Calculated properties

Q: What does rev-vdW-DF2 give for the reaction NbCp(CO)4(g) + 16/3 SiH2Cl2(g) → NbSi2(s) + 10/3 SiHCl3(g) + 5/3 CH3CCH(g) + 4 CO(g) + 5/2 H2(g) + 2/3 HCl(g) (remark: this method missed its lab check, putting depositions too far uphill)?
A: The electronic energy of reaction is 4.53 eV, the reaction free energy ΔG(T = 200 °C, pi = 1 bar for each gas) is 0.50 eV, the reaction free energy ΔG(T = 300 °C, pi = 1 bar for each gas) is -0.27 eV and the reaction free energy ΔG(T = 400 °C, pi = 1 bar for each gas) is -1.04 eV.

Q: What does r²SCAN on HSE06 geometries give for interstitial N in wurtzite AlN (space group P63mc) (charge -2, spin 1/2, about Cs symmetry, nucleus: Al with 4 N at 1.77 to 1.90 Å, 3.1 Å from the atom with the most spin) (remark: this charge is never the stable one; the isotropic part lacks core polarization)?
A: The ²⁷Al Fermi contact coupling A_iso is -12.8 MHz and the ²⁷Al anisotropic hyperfine constant b (A∥ = a + 2b) is 1.17 MHz.

Task: estimate the PBEsol on HSE06 geometries result for the O–O complex (O_i–O_i) in 4H-SiC (4H polytype, charge +1, spin 1/2, about Cs symmetry, nucleus: O with 1 C at 1.42 Å and 1 Si at 1.58 Å, part of the defect, 2.27 Å from the atom with the most spin) (remark: this charge is never the stable one).
Answer: ¹⁷O hyperfine coupling (Axx + Ayy + Azz)/3 -57.3 MHz, b(¹⁷O) in A∥ = a + 2b -5.36 MHz, eQV_zz/h at the ¹⁷O nucleus -8.04 MHz and site spin magnetisation (Voronoi-cell integration) 0.040 electrons

Task: estimate the r²SCAN-D4//ωB97X-D3(BJ) result for the gas-phase dissociation SnF3I → SnF2I + F (remark: not checked against measurements).
Answer: BDE at 0 K 4.45 eV

Task: estimate the r²SCAN on HSE06 geometries result for F on O's site in rutile TiO2 (space group P42/mnm) (charge 0, spin 1/2, about Cs symmetry, nucleus: Ti with 6 O at 1.91 to 2.03 Å, 3.54 Å from the atom with the most spin) (remark: hardly checked against measurements for such a metal; much of the isotropic part may be the PAW potential's error; the orbital term is left out, and may be large; in a test radical the isotropic part was over 25% off the all-electron value).
Answer: ⁴⁷Ti isotropic hyperfine coupling constant -2.85 MHz

Q: What does r²SCAN+rVV10 give for the band of the bend of SiH bonded to three Si (4 modes per cell) at the reacting site after the step Si-H* + Si(nPr)Cl3 → Si-Si(nPr)Cl2* + HCl on 2×1-reconstructed (100) face of silicon with one hydrogen atom chemisorbed on every dimer atom (cell area 1.2 nm²) (remark: the product may have lower forms)?
A: The intensity-weighted mean harmonic frequency is 626 cm^-1 and the harmonic freq. (deuterated, H → D) is 461 cm^-1.

Task: estimate the DD-RSH-CAM result for substitutional Ti on the Al site (Ti_Al) in Al7BN8 (space group #8) (alloy with ordered site occupancy, 4b crystallographic site with 4 adjacent nitrogen atoms, 1.90 Å away on average) (remark: a charge may not be stable; the carriers may be the host's own; a further charge may be stable; this method missed its lab check).
Answer: minimum stable charge state -4 e

Q: What does ωB97X-D3(BJ) give for gaseous MoH2Cl3⁻ (triplet, anion of: trichlorodihydridomolybdenum)?
A: The largest ∠Cl–Mo–H is 142 deg and the angle subtended at Mo by two H atoms is 65 deg.